Calculated properties

compound & space group & method & result \\
\hline
AgAuSr2 & Amm2 & DFT-r2SCAN & bare intraband plasma frequency ħω_p 4.26 eV; minimum Drude plasma frequency over polarization directions 3.68 eV; −Re(ε)/Im(ε) at a wavelength of 633 nm 0.54; solar absorptance of an opaque sample 38 %; light transmittance τv of a 10 nm layer 46 %; mean imaginary part of the interband dielectric function from 800 to 2500 nm 24 \\
NaTlIBr & R3m & r2SCAN shifted to the HSE06 gap + spin-orbit coupling & n(0) 2.11; high-frequency relative permittivity 4.45; optical constant n at 589 nm 2.23; Δn (long-wavelength limit) 0.119; birefringence value (Δn) at λ = 589 nm 0.148; Abbe's number 12 \\
WPt & Pmma & DFT-r2SCAN & bulk elastic modulus 322 GPa \\
Ag2NpS6Y2 & C2/m & DFT-r2SCAN & magnetization M 0.00 μ_B/atom \\